BaGa intermetallic (I4/mmm), (100) facet, film 7.3 angstroms in thickness by DFT (LDA) → electron work function 2.2 eV
W5Ag intermetallic (Cmmm), (100) facet, film 9.1 angstroms in thickness by hybrid DFT (HSE06) → electron work function 5.0 eV
Pt2AgTe3 (P-3m1), (0001) surface, 15.5 Å film by DFT (r2SCAN) → electron work function 4.7 eV
Cu2PSe4 (I-42m), (101) facet, film 9.7 angstroms in thickness by DFT (LDA) → electron work function 5.4 eV
scandium nickel antimonide ScNi2Sb (Fm-3m), (110) facet, film 6.5 angstroms in thickness by DFT (LDA) → electron work function 4.1 eV
W2Mo5 intermetallic (I4/mmm), (101) facet, film 9.3 angstroms in thickness by DFT (PBEsol) → electron work function 4.0 eV
Sc3AgIn2 intermetallic (P4/mmm), (110) facet, film 7.1 angstroms in thickness by hybrid DFT (HSE06) → electron work function 3.9 eV
calcium copper platinum germanide CaCuPtGe2 (I-4m2), (100) facet, film 8.4 angstroms in thickness by rev-vdW-DF2 → electron work function 4.1 eV
La2Rh2Au (Cmmm), (110) surface, 11.4 Å film by WC → electron work function 2.1 eV
scandium nickel aluminum silicide Sc3NiAl3Si2, (10-10) surface slab, roughly 11 angstroms thick, using the ordered phase's crystallographic axes, outermost scandium atoms replaced by magnesium by hybrid DFT (HSE06) → electron work function 3.9 eV
CoPtNi3 intermetallic (R3m), (11-20) facet, film 6.4 angstroms in thickness by hybrid DFT (HSE06) → electron work function 4.4 eV
Sc3Ru3Ge2Si (P-62m), (10-10) facet, film 17.9 angstroms in thickness by WC → electron work function 3.7 eV
Hf4BiAsP2 (P-6m2), (11-20) surface, 5.6 Å film by hybrid DFT (HSE06) → electron work function 4.0 eV
barium monosilicide (Pnma), (010) facet, film 8.1 angstroms in thickness by MVS → electron work function 2.6 eV
Rh4NiIn5 intermetallic (P4/mmm), (110) facet, film 6.6 angstroms in thickness by HSEsol → electron work function 4.6 eV
In4GeS3 (Pmmn), (100) facet, film 11.1 angstroms in thickness by r²SCAN+SOC → electron work function 3.8 eV
titanium tungsten silicide TiWSi4 (C2/m), (001) facet, film 14.1 angstroms in thickness by DFT (r2SCAN) → electron work function 4.7 eV
TaPt2 intermetallic, (001) surface slab, thickness ≈ 10 Å, Pd substituted for the outermost Pt by WC → electron work function 4.7 eV
Pt3CuAl2 (P4/mmm), (110) surface, 6.0 Å film by TASK → electron work function 4.6 eV
NiAs-type AlP (P63/mmc), (10-10) surface, 18.6 Å film by rVV10 → electron work function 5.8 eV
MoRh3Al2 intermetallic (P4/mmm), (110) facet, film 6.1 angstroms in thickness by r²SCAN+rVV10 → electron work function 4.8 eV
V5Sn intermetallic (Cmmm), (100) facet, film 6.5 angstroms in thickness by DFT (LDA) → electron work function 5.2 eV
Rh2NiAl intermetallic (Fm-3m), (110) facet, film 4.2 angstroms in thickness by DFT (LDA) → electron work function 5.0 eV
TiPdZnAl (F-43m), (110) surface, 4.4 Å film by DFT (PBEsol) → electron work function 4.5 eV